Relaxed structures from a DFT study of the aqueous cleavage of the Si-N bond of Si(OSiH3)(NH2)2-NHSiH3 (a cluster model of silicon oxynitride) by H2PO4⁻; 3 further explicit waters

They can include metastable forms and fragments. Learned potentials proposed many of the starting structures.

The reactants' complex (19 H, 3 N, 8 O, 1 P and 3 Si atoms, charge -1, singlet), relaxed in B3LYP-D4 in a continuum of water:
34
pbc="F F F"
N -1.764 0.542 1.823
Si -1.665 0.581 0.092
N -0.497 1.823 -0.234
O -3.095 0.9 -0.645
Si -4.734 0.763 -0.611
N -1.135 -0.922 -0.498
Si -1.753 -1.901 -1.777
O 1.88 1.224 0.94
P 1.849 -0.137 1.797
O 0.723 0.104 2.908
O 1.424 -1.277 0.901
O 3.168 -0.253 2.499
O 5.349 -0.154 0.78
O 2.269 -1.517 -1.647
O 3.65 0.876 -1.288
H -2.373 -0.184 2.206
H -2.004 1.425 2.279
H -0.7 2.742 0.168
H 1.001 1.442 0.473
H -5.208 0.429 -1.974
H -5.14 -0.305 0.335
H -5.327 2.052 -0.181
H -0.238 -1.221 -0.09
H -3.226 -2.053 -1.657
H -1.112 -3.236 -1.691
H -1.482 -1.344 -3.131
H -0.208 0.226 2.527
H -0.286 1.961 -1.225
H 4.898 0.204 -0.014
H 4.616 -0.215 1.436
H 2.841 -2.296 -1.693
H 1.973 -1.47 -0.699
H 3.234 0.022 -1.552
H 3.073 1.17 -0.554

The products' complex (19 H, 3 N, 8 O, 1 P and 3 Si atoms, charge -1, singlet), relaxed in B3LYP-D4 in a continuum of water:
34
pbc="F F F"
N 0.031 1.615 2.528
Si 0.652 0.73 1.223
N 1.283 1.789 0.059
O 1.872 -0.317 1.544
Si 2.539 -1.281 2.694
N -3.166 0.955 -1.515
Si -3.096 2.221 -0.307
O -0.038 -1.112 -1.515
P -0.817 -1.434 -0.257
O -0.64 -0.21 0.762
O -0.487 -2.727 0.425
O -2.376 -1.406 -0.545
O 2.074 -3.654 -0.082
O 2.653 -1.301 -1.597
O -0.503 1.064 -3.063
H 0.587 2.332 2.986
H -0.668 1.221 3.152
H 1.94 1.441 -0.635
H 0.692 2.52 -0.331
H 1.63 -2.401 3.035
H 3.818 -1.812 2.171
H 2.802 -0.488 3.922
H -2.482 1.076 -2.273
H -1.694 2.677 -0.221
H -3.967 3.379 -0.643
H -3.54 1.677 0.999
H 1.156 -3.364 0.13
H -0.118 1.822 -2.6
H -4.087 0.793 -1.93
H 2.889 -1.492 -2.517
H 1.666 -1.194 -1.601
H -2.707 -0.508 -0.923
H -0.321 0.291 -2.468
H 2.423 -2.905 -0.609

An intermediate (19 H, 3 N, 8 O, 1 P and 3 Si atoms, charge -1, singlet), relaxed in B3LYP-D4 in a continuum of water:
34
pbc="F F F"
N 0.697 1.624 1.616
Si 0.54 0.008 0.527
N 0.235 -1.53 -0.649
O -0.901 -0.277 1.278
Si -2.035 -1.225 1.967
N 2.01 -0.635 1.157
Si 2.917 -2.088 0.889
O 0.518 0.996 -3.317
P -0.357 1.301 -2.106
O 0.582 0.988 -0.809
O -1.555 0.354 -1.984
O -0.732 2.772 -1.98
O -1.648 3.086 0.562
O 1.985 -1.21 -3
O -3.465 1.051 -0.259
H -0.12 2.221 1.391
H 0.68 1.447 2.624
H 0.111 -2.444 -0.206
H -0.637 -1.303 -1.15
H -1.397 -2.132 2.956
H -2.72 -2.052 0.942
H -3.026 -0.373 2.663
H 2.478 -0.03 1.832
H 3.563 -2.128 -0.449
H 2.052 -3.292 0.988
H 3.97 -2.152 1.93
H -1.275 3.08 -0.36
H -4.157 1.476 -0.785
H 1.471 -0.363 -3.148
H 0.947 -1.62 -1.396
H 1.536 2.176 1.416
H 2.861 -0.925 -2.702
H -2.764 0.784 -0.923
H -2.361 2.416 0.486

An intermediate (19 H, 3 N, 8 O, 1 P and 3 Si atoms, charge -1, singlet), relaxed in B3LYP-D4 in a continuum of water:
34
pbc="F F F"
N -0.56 2.453 -0.816
Si 0.297 0.763 -1.28
N 1.096 1.528 -2.577
O 0.937 0.62 0.24
Si 1.211 1.08 1.784
N 1.181 -0.945 -1.725
Si 2.812 -1.218 -1.034
O -2.51 -0.74 0.543
P -2.003 -1.199 -0.831
O -0.96 -2.317 -0.712
O -3.115 -1.497 -1.81
O -1.208 0.081 -1.457
O -1.923 -1.595 2.991
O 0.192 -2.936 1.66
O -2.368 1.783 1.32
H 0.097 3.204 -0.581
H -1.141 2.804 -1.583
H 1.71 1.056 -3.233
H 0.981 2.51 -2.811
H 1.001 2.542 1.935
H 0.3 0.363 2.705
H 2.615 0.752 2.13
H 0.502 -1.656 -1.349
H 3.488 -2.231 -1.877
H 2.66 -1.725 0.341
H 3.574 0.046 -1.07
H -1.193 2.329 -0.002
H -0.196 -2.711 0.775
H -2.14 -1.277 2.069
H -0.455 -2.537 2.279
H 1.174 -1.095 -2.74
H -1.542 -0.821 3.433
H -2.076 1.761 2.242
H -2.434 0.823 1.041

An intermediate (19 H, 3 N, 8 O, 1 P and 3 Si atoms, charge -1, singlet), relaxed in B3LYP-D4 in a continuum of water:
34
pbc="F F F"
N -1.009 1.643 -0.777
Si -0.797 0.433 0.467
N -2.151 -0.703 -0.526
O 0.368 1.394 1.321
Si 1.966 1.35 1.621
N -1.756 0.25 1.898
Si -1.372 0.962 3.423
O 0.323 -0.802 0.136
P 0.962 -1.644 -1.044
O -0.083 -1.9 -2.107
O 2.114 -0.705 -1.637
O 1.637 -2.846 -0.447
O 1.92 -2.913 2.252
O 0.974 1.399 -2.756
O -0.409 -0.437 -4.325
H -0.782 2.593 -0.489
H -1.862 1.657 -1.334
H -2.395 -1.544 0.005
H -3.03 -0.225 -0.743
H 2.288 2.447 2.571
H 2.77 1.556 0.388
H 2.399 0.07 2.243
H -2.628 -0.274 1.867
H -1.342 2.448 3.416
H -0.091 0.489 4.012
H -2.458 0.554 4.359
H 2.017 -1.986 2.515
H 0.084 -0.856 -5.045
H 0.513 0.889 -3.461
H -1.732 -1.043 -1.403
H 0.269 1.52 -2.059
H 1.753 0.13 -2.074
H -0.276 -1.031 -3.536
H 1.814 -2.874 1.267

A reactant or product on its own (9 H, 2 N, 5 O, 1 P and 2 Si atoms, singlet), relaxed in B3LYP-D4 in a continuum of water:
19
pbc="F F F"
N 0.495 -1.907 -0.07
Si 0.581 -0.337 -0.776
N 1.926 -0.144 -1.768
O -0.879 0.001 -1.398
Si -2.263 0.892 -1.275
O 0.798 0.748 0.486
P 0.793 0.68 2.059
O 0.606 -0.843 2.4
O 1.957 1.321 2.69
O -0.521 1.432 2.529
H 1.307 -2.519 -0.175
H -0.358 -2.447 -0.224
H 0.528 -1.429 1.563
H 2.063 -0.745 -2.579
H -2.577 1.127 0.155
H -3.356 0.125 -1.915
H -2.081 2.19 -1.966
H 2.341 0.775 -1.912
H -1.359 1.082 2.176
